Within DFT-r2SCAN, a (100) slab of cementite-type tricobalt carbide (Co-terminated, with C beneath) is found to have an E_vac − EF of 4.51 eV.

Within DFT-r2SCAN, a (103) slab of Fe2TmSi2 in I4/mmm (Fe-terminated, with Si beneath) is found to have an E_vac − EF of 4.02 eV.

The (10-11) surface of SrPt5 in P6/mmm (ending in half a plane of Pt over SrPt2) was studied in DFT-r2SCAN, where its E_vac − EF equals 4.17 eV.

Within DFT-r2SCAN, the (110) surface of DyCu4Au in F-43m (ending in half a plane of Cu over DyCu2Au) is found to have an E_vac − EF of 4.17 eV.

Within DFT-r2SCAN, a (101) slab of PdCr3N in P-4m2 (CrPdN-terminated, with 2 Cr beneath) is found to have an E_vac − EF of 4.35 eV.

Within DFT-r2SCAN, a (10-11) slab of Rh6MgAs4 in P-6m2 (Rh-terminated, with Mg beneath) is found to have an E_vac − EF of 4.03 eV.

The (103) surface of Ta3PdCu in I4mm (ending in half a plane of Ta over Ta, Ta and Pd) was studied in DFT-r2SCAN, where its E_vac − EF equals 4.00 eV.

Within DFT-r2SCAN, the (100) surface of CrFe6Ge in P4/mmm (ending in CrFe3 over Fe3Ge) is found to have an E_vac − EF of 4.97 eV.

A (211) slab of Bi2Pd3S2 in I213 (S-terminated, with PdBi, Pd, Pd and Pd beneath) was studied in DFT-r2SCAN, where its E_vac − EF equals 4.54 eV.

Within DFT-r2SCAN, a (10-11) slab of Ni9BaP5 in P63/mmc (Ni-terminated, with 2 Ni beneath) is found to have an E_vac − EF of 4.30 eV.

A (112) slab of Sn2ZnTm in P4/nmm (Sn-terminated, with Tm2Zn2Sn2 beneath) was studied in DFT-r2SCAN, where its E_vac − EF equals 4.09 eV.

A (0001) slab of AlAgZr in P-6m2 (terminated by a half-occupied layer of Zr, with AgAl beneath) was studied in DFT-r2SCAN, where its E_vac − EF equals 3.00 eV.

A (010) slab of AuNi2Y2 in Cmmm (Au-terminated, with Y beneath) was studied in DFT-r2SCAN, where its E_vac − EF equals 4.47 eV.

Within DFT-r2SCAN, a (011) slab of Nb2TaB4 in Immm (Ta-terminated, with Nb beneath) is found to have an E_vac − EF of 4.04 eV.

A (010) slab of Ga2Sc in Cmmm (Ga-terminated, with Sc beneath) was studied in DFT-r2SCAN, where its E_vac − EF equals 3.73 eV.

Within DFT-r2SCAN, a (10-11) slab of AlTa4C3 in P63/mmc (terminated by Ta (out of Ta2C), with Ta, C (out of TaAlC) and C beneath) is found to have an E_vac − EF of 3.95 eV.